Computed values

Formula & Symmetry & System & Functional & Remark & Vacuum work function [eV] \\
\hline
CrTa$_4$(100) surface & I4/m & 10.8 Å thick film & DFT-PBEsol & - & 4.1 \\
Bi$_7$La$_3$(010) surface & Cmmm & 13.1 Å thick film & HISS & - & 3.5 \\
PdMnTe$_4$ & - & slab cut parallel to the (010) plane, t$_{film}$ ≈ 8 Å, surface ∥ parent {11-20}_hex, Fe replacing the outermost Mn & DFT (r2SCAN) & - & 4.8 \\
NiBaSb(001) surface & P2$_1$3 & 13.6 Å thick film & HSEsol & - & 3.2 \\
InAuSc(11-20) surface & P-6m2 & 7.0 Å thick film & HISS & - & 4.2 \\
discandium carbide (Sc$_2$C) & P-3m1 & (10-10) facet, 11.4 Å thick film & MS-PBEl & - & 2.7 \\
Al$_2$PdLa$_2$(110) surface & C2/m & 8.4 Å thick film & HISS & - & 3.3 \\
Co2Al5 & R-3m & (11-20) surface, 6.9 Å film & DFT-PBEsol & - & 4.2 \\
CoTiAs(010) surface & Pnma & 7.3 Å thick film & DFT (LDA) & - & 4.4 \\
AgCu3 & - & (110) film, about 8 Å thick ({100} on the underlying cubic axes) & SOGGA & doubtful & 4.4 \\
Ni$_3$Pt$_4$Fe(100) surface & I4/mmm & 7.6 Å thick film & DFT-PBEsol & - & 5.3 \\
Mo$_2$TaTi(110) surface & Cmcm & 10.3 Å thick film & DFT (r2SCAN) & - & 4.1 \\
LaPtAs & I41md & (110) surface, 4.5 Å film & DFT-PBEsol & - & 3.5 \\
NiRh$_2$(001) surface & Pmmn & 15.5 Å thick film & HSE03 & doubtful & 4.3 \\
Y2Pt4InAl & P-3m1 & (10-10) surface, 11.5 Å film & hybrid DFT (HSE06) & - & 3.7 \\
GaAgV$_4$C$_2$(11-20) surface & P-6m2 & 4.3 Å thick film & HSE12 & - & 3.9 \\
In$_3$Ir$_2$ & - & slab cut parallel to the (0001) plane, ca. 11 Å thick, outermost indium exchanged for gallium & HISS & - & 4.9 \\
AlWO$_4$(010) surface & Cmmm & 10.0 Å thick film & DFT (r2SCAN) & - & 5.1 \\
CrMo$_2$W(110) surface & P4/mmm & 8.7 Å thick film & DFT-PBEsol & - & 4.8 \\
ordered Ni$_2$Ge$_{0.5}$Si$_{0.5}$(100) surface & Pmn2$_1$ & 3.7 Å thick film & DFT (LDA) & - & 4.9 \\
Pt$_3$RhV$_2$(110) surface & Pmm2 & 4.4 Å thick film & DFT (r2SCAN) & - & 5.0 \\
Pt$_4$Rh(110) surface & I4/m & 13.1 Å thick film & DFT (r2SCAN) & - & 5.3 \\
Y5InSe4 & I4/m & (100) surface, 9.2 Å film & DFT-PBEsol & - & 3.1 \\
LaZnSi & I41md & (110) surface, 7.5 Å film & HISS & - & 3.4 \\